Computed values

- NeWS2 (space group P-6m2): r2SCAN+rVV10 ρ_calc 5.86 g/cm3, decomposition energy ΔEd (compound minus competing phases) 23 meV/atom, cohesive energy of the solid 4.32 eV atom⁻¹